Calculated properties

According to DFT-HSE06, Ba2Ti3Ru4O18 [P21/c] has a calculated VBM–CBM gap of 1.79 eV.